DFT results

When the (O_{i} + Zr_{In}) complex in bixbyite indium sesquioxide (charge 0, spin 1/2, on the In site with 6 O at a mean 2.19 Å, about C1 symmetry, nucleus: In with 6 O at 2.12 to 2.27 Å, 2.59 Å from the atom with the most spin) is calculated with HSE06 (remark: this charge is never the stable one; the isotropic part lacks core polarization), the A_iso(¹¹⁵In) is -82.3 MHz and the anisotropic ¹¹⁵In hyperfine interaction constant b (A∥ = a + 2b) is 2.62 MHz.
When the (Va_{In} + O_{P}) complex in indium(III) phosphide (InP) (charge -1, spin 1/2, about Cs symmetry, nucleus: In with 4 P at 2.55 to 2.57 Å, 2.55 Å from the atom with the most spin) is calculated with r²SCAN on HSE06 geometries (remark: the isotropic part lacks core polarization; in a test radical the isotropic part was over 25% off the all-electron value), the A_iso(¹¹⁵In) is -85.7 MHz and the anisotropic ¹¹⁵In hyperfine interaction constant b (A∥ = a + 2b) is -1.47 MHz.